DFT results

Compound  Space group  System  Theory  Remark  Result  experiment
KNa$_{11}$Rh$_{6}$F$_{36}$(01-11) surface  No. 143  -  r2SCAN meta-GGA  -  surface energy σ 0.3 J/m2  -
Hg2SnSe4  I-4  -  r2SCAN+rVV10  -  mass per unit volume 7.05 g cm⁻³; energy relative to the most stable decomposition products 12 meV atom⁻¹; cohesive energy of the solid 2.57 eV per atom  density = 7.03 g/cm³ (thiogallate (defect chalcopyrite))
Mo$_{2}$P$_{3}$  No. 187  -  r2SCAN meta-GGA  -  E$_{f}$ -0.6 eV per atom  -
Ti2Fe2Os2AlSb  P-4m2  -  r2SCAN meta-GGA  -  bulk modulus B$_{0}$ 232 GPa  -
ZrV(BO$_{3}$)$_{2}$  No. 148  -  r2SCAN meta-GGA  -  mass per unit volume 4.26 g cm⁻³; energy relative to the most stable decomposition products 40 meV atom⁻¹; cohesive energy of the solid 6.84 eV per atom  -
Nd$_{6}$Y$_{6}$B$_{5}$I$_{49}$  No. 5  -  r2SCAN meta-GGA  -  V/N 48 Å³ per atom  -
Ge$_{2}$SiS$_{6}$  No. 72  -  r2SCAN meta-GGA  no self-trapped carrier was found  self-trapped hole (STH) binding energy 0.00 eV  -
Mn$_{2}$Be$_{6}$Si  No. 164  element: Si  r2SCAN meta-GGA  -  γ (most stable face and termination) 1.08 J/m2; work function ϕ of the energetically favoured termination of the easiest-to-form crystal face 4.66 eV; exposed Si fraction on the most stable surface (top view) 42 %  -